Calculated properties

Within r2SCAN on r2SCAN+rVV10 geometries, reacted CO2 (turned into C2H3O2 (with CH3 from the slab, on Si)) on amorphous SiO$_2$ surface with Si-CH$_3$ species at an areal density of 4.1 nm⁻² (coverage 0.69 × 10¹⁴ cm⁻²) (remark: one small patch, and a learned potential made the glass; other products may be lower) is found to have a vacuum level with the adsorbate relative to that of the adsorbate-free surface of 0.26 eV.